Simulation summary

r2SCAN meta-GGA run on hexagonal Pt2EuCa3Si6 (P6/mmm), Mössbauer signal from 151Eu nuclei finished: isomer shift at Eu nuclei (EuF3 standard) = -7.8 mm/s, e²qQ for Eu = 0.20 mm/s, EFG Vzz (Eu) = 0.163 ×10²¹ V/m², EFG asymmetry parameter η at the Eu site = 0.00
r2SCAN meta-GGA run on tetragonal In7Pd2Eu (I4/mmm), Mössbauer signal from 151Eu nuclei finished: isomer shift at Eu nuclei (EuF3 standard) = -8.8 mm/s, e²qQ for Eu = 2.50 mm/s, EFG Vzz (Eu) = 1.99 ×10²¹ V/m², EFG asymmetry parameter η at the Eu site = 0.02
r2SCAN meta-GGA run on rhombohedral V2Nb2EuO11 (R-3m), Mössbauer signal from 151Eu nuclei finished: isomer shift at Eu nuclei (EuF3 standard) = -11.2 mm/s, e²qQ for Eu = -32.02 mm/s, EFG Vzz (Eu) = -25.5 ×10²¹ V/m², EFG asymmetry parameter η at the Eu site = 0.07
r²SCAN+rVV10 run on EuAtCl (Pnma), 151Eu Mössbauer spectrum finished: isomer shift at Eu nuclei (EuF3 standard) = -14.5 mm/s, e²qQ for Eu = 4.01 mm/s, EFG Vzz (Eu) = 3.19 ×10²¹ V/m², EFG asymmetry parameter η at the Eu site = 0.52
r2SCAN meta-GGA run on Eu2(CN2)F2 (P-3m1), 151Eu Mössbauer spectrum finished: isomer shift at Eu nuclei (EuF3 standard) = -13.4 mm/s, e²qQ for Eu = 9.49 mm/s, EFG Vzz (Eu) = 7.55 ×10²¹ V/m², EFG asymmetry parameter η at the Eu site = 0.00
r2SCAN meta-GGA run on tetragonal Al6AuEu (P4/mmm), Mössbauer signal from 151Eu nuclei finished: isomer shift at Eu nuclei (EuF3 standard) = -9.9 mm/s, e²qQ for Eu = 8.86 mm/s, EFG Vzz (Eu) = 7.05 ×10²¹ V/m², EFG asymmetry parameter η at the Eu site = 0.00
r2SCAN meta-GGA run on monoclinic EuK3F7 (Cm), Mössbauer signal from 151Eu nuclei finished: isomer shift at Eu nuclei (EuF3 standard) = 9.8 mm/s
r2SCAN meta-GGA run on EuY2F8 (Cm), 151Eu Mössbauer spectrum finished: isomer shift at Eu nuclei (EuF3 standard) = -16.3 mm/s, e²qQ for Eu = 10.75 mm/s, EFG Vzz (Eu) = 8.56 ×10²¹ V/m², EFG asymmetry parameter η at the Eu site = 0.31
r2SCAN meta-GGA run on orthorhombic PdEuSb (Pnma), Mössbauer signal from 151Eu nuclei finished: isomer shift at Eu nuclei (EuF3 standard) = -8.6 mm/s, e²qQ for Eu = -2.51 mm/s, EFG Vzz (Eu) = -2.00 ×10²¹ V/m², EFG asymmetry parameter η at the Eu site = 0.91
r2SCAN meta-GGA run on orthorhombic NiEuB3O7 (Cmme), Mössbauer signal from 151Eu nuclei finished: isomer shift at Eu nuclei (EuF3 standard) = -4.3 mm/s
r2SCAN meta-GGA run on EuMgGe (Pnma), 151Eu Mössbauer spectrum finished: isomer shift at Eu nuclei (EuF3 standard) = -8.5 mm/s, e²qQ for Eu = 8.56 mm/s, EFG Vzz (Eu) = 6.81 ×10²¹ V/m², EFG asymmetry parameter η at the Eu site = 0.25
r²SCAN+rVV10 run on monoclinic TaEuNa5As4 (Cc), Mössbauer signal from 151Eu nuclei finished: isomer shift at Eu nuclei (EuF3 standard) = -9.8 mm/s, e²qQ for Eu = -11.50 mm/s, EFG Vzz (Eu) = -9.15 ×10²¹ V/m², EFG asymmetry parameter η at the Eu site = 0.32
r2SCAN meta-GGA run on tetragonal Eu2LiH4 (I4/mmm), Mössbauer signal from 151Eu nuclei finished: isomer shift at Eu nuclei (EuF3 standard) = -9.6 mm/s, e²qQ for Eu = -2.02 mm/s, EFG Vzz (Eu) = -1.61 ×10²¹ V/m², EFG asymmetry parameter η at the Eu site = 0.00
r²SCAN+rVV10 run on monoclinic SnEuI4 (P2/m), Mössbauer signal from 151Eu nuclei finished: isomer shift at Eu nuclei (EuF3 standard) = -13.1 mm/s, e²qQ for Eu = -1.53 mm/s, EFG Vzz (Eu) = -1.21 ×10²¹ V/m², EFG asymmetry parameter η at the Eu site = 0.87
r2SCAN meta-GGA run on EuInN (P4/nmm), 151Eu Mössbauer spectrum finished: isomer shift at Eu nuclei (EuF3 standard) = -6.7 mm/s
r²SCAN+rVV10 run on rhombohedral EuCaTe2 (R-3m), Mössbauer signal from 151Eu nuclei finished: isomer shift at Eu nuclei (EuF3 standard) = -12.1 mm/s, e²qQ for Eu = -0.49 mm/s, EFG Vzz (Eu) = -0.39 ×10²¹ V/m², EFG asymmetry parameter η at the Eu site = 0.00
r²SCAN+rVV10 run on C11H18EuI2N4O3 (P-1), 151Eu Mössbauer spectrum finished: isomer shift at Eu nuclei (EuF3 standard) = -8.8 mm/s, e²qQ for Eu = -15.08 mm/s, EFG Vzz (Eu) = -12.0 ×10²¹ V/m², EFG asymmetry parameter η at the Eu site = 0.72
r2SCAN meta-GGA run on tetragonal Al4NiEuSi2 (P4/mmm), Mössbauer signal from 151Eu nuclei finished: isomer shift at Eu nuclei (EuF3 standard) = -9.5 mm/s, e²qQ for Eu = 7.50 mm/s, EFG Vzz (Eu) = 5.97 ×10²¹ V/m², EFG asymmetry parameter η at the Eu site = 0.00
r²SCAN+rVV10 run on tetragonal EuSrI2F2 (P4mm), Mössbauer signal from 151Eu nuclei finished: isomer shift at Eu nuclei (EuF3 standard) = -14.3 mm/s, e²qQ for Eu = 10.34 mm/s, EFG Vzz (Eu) = 8.23 ×10²¹ V/m², EFG asymmetry parameter η at the Eu site = 0.00
r²SCAN+rVV10 run on Ca3EuBr8 (R-3m), 151Eu Mössbauer spectrum finished: isomer shift at Eu nuclei (EuF3 standard) = -13.0 mm/s, e²qQ for Eu = 1.61 mm/s, EFG Vzz (Eu) = 1.28 ×10²¹ V/m², EFG asymmetry parameter η at the Eu site = 0.00
r²SCAN+rVV10 run on RbEuGeS4 (P21), 151Eu Mössbauer spectrum finished: isomer shift at Eu nuclei (EuF3 standard) = -3.1 mm/s
r2SCAN meta-GGA run on M-europium orthotantalate, Mössbauer signal from 151Eu nuclei finished: isomer shift at Eu nuclei (EuF3 standard) = 1.6 mm/s
r2SCAN meta-GGA run on hexagonal SnCdEu (P63mc), Mössbauer signal from 151Eu nuclei finished: isomer shift at Eu nuclei (EuF3 standard) = -10.6 mm/s, e²qQ for Eu = 0.02 mm/s, EFG Vzz (Eu) = 0.013 ×10²¹ V/m², EFG asymmetry parameter η at the Eu site = 0.00
r2SCAN meta-GGA run on orthorhombic Ni2EuP4 (Fddd), Mössbauer signal from 151Eu nuclei finished: isomer shift at Eu nuclei (EuF3 standard) = -10.4 mm/s, e²qQ for Eu = 8.21 mm/s, EFG Vzz (Eu) = 6.53 ×10²¹ V/m², EFG asymmetry parameter η at the Eu site = 0.77
r2SCAN meta-GGA run on monoclinic EuSr2TeO6 (P21/c), Mössbauer signal from 151Eu nuclei finished: isomer shift at Eu nuclei (EuF3 standard) = -9.3 mm/s, e²qQ for Eu = -4.43 mm/s, EFG Vzz (Eu) = -3.52 ×10²¹ V/m², EFG asymmetry parameter η at the Eu site = 0.87
r2SCAN meta-GGA run on Eu2RuH6 (Fm-3m), 151Eu Mössbauer spectrum finished: isomer shift at Eu nuclei (EuF3 standard) = -11.0 mm/s, e²qQ for Eu = 0.00 mm/s
r2SCAN meta-GGA run on tetragonal Al2PtEuGe (I4mm), Mössbauer signal from 151Eu nuclei finished: isomer shift at Eu nuclei (EuF3 standard) = -8.7 mm/s, e²qQ for Eu = 9.15 mm/s, EFG Vzz (Eu) = 7.28 ×10²¹ V/m², EFG asymmetry parameter η at the Eu site = 0.01
r2SCAN meta-GGA run on monoclinic EuGa2O7B2 (C2), Mössbauer signal from 151Eu nuclei finished: isomer shift at Eu nuclei (EuF3 standard) = -13.8 mm/s, e²qQ for Eu = -19.53 mm/s, EFG Vzz (Eu) = -15.5 ×10²¹ V/m², EFG asymmetry parameter η at the Eu site = 0.13
r2SCAN meta-GGA run on hexagonal EuK3Si2O7 (P63/mmc), Mössbauer signal from 151Eu nuclei finished: isomer shift at Eu nuclei (EuF3 standard) = 2.3 mm/s
r2SCAN meta-GGA run on tetragonal EuLa2Si2 (P4/mbm), Mössbauer signal from 151Eu nuclei finished: isomer shift at Eu nuclei (EuF3 standard) = -5.4 mm/s, e²qQ for Eu = 13.34 mm/s, EFG Vzz (Eu) = 10.6 ×10²¹ V/m², EFG asymmetry parameter η at the Eu site = 0.00
r²SCAN+rVV10 run on rhombohedral Eu2AsI (R-3m), Mössbauer signal from 151Eu nuclei finished: isomer shift at Eu nuclei (EuF3 standard) = -10.7 mm/s, e²qQ for Eu = 6.36 mm/s, EFG Vzz (Eu) = 5.06 ×10²¹ V/m², EFG asymmetry parameter η at the Eu site = 0.00
r²SCAN+rVV10 run on CsKEu2I6 (Amm2), 151Eu Mössbauer spectrum finished: isomer shift at Eu nuclei (EuF3 standard) = -13.4 mm/s, e²qQ for Eu = 2.30 mm/s, EFG Vzz (Eu) = 1.83 ×10²¹ V/m², EFG asymmetry parameter η at the Eu site = 0.66